Calculated properties

PET-MAD-S 1.6 (machine-learned potential) run on PtTi₃S₈ (R3̄m) finished: elastic constant C44 = 20.64 GPa, Poisson's ratio (Hill average) = 0.254, longitudinal speed of sound in a polycrystal = 4.627 km/s, transverse speed of sound in a polycrystal = 2.658 km/s, elastic Debye temperature = 325.5 K
SevenNet-0 (machine-learned potential) run on NbWRh3Co3 (P-4m2) finished: elastic constant C44 = 66.25 GPa, Poisson's ratio (Hill average) = 0.391, longitudinal speed of sound in a polycrystal = 4.868 km/s, transverse speed of sound in a polycrystal = 2.060 km/s, elastic Debye temperature = 291.4 K
PET-OMAD-S (machine-learned potential) run on PtSn₃S₇Se (R3m) finished: elastic constant C44 = 23.90 GPa, Poisson's ratio (Hill average) = 0.244, longitudinal speed of sound in a polycrystal = 3.638 km/s, transverse speed of sound in a polycrystal = 2.116 km/s, elastic Debye temperature = 246.4 K
PBE run on SnGeSi6 (P-42m) finished: elastic constant C44 = 62.87 GPa, Poisson's ratio (Hill average) = 0.217, Vickers hardness (empirical estimate) = 7.940 GPa, longitudinal speed of sound in a polycrystal = 6.617 km/s, transverse speed of sound in a polycrystal = 3.979 km/s, elastic Debye temperature = 464.2 K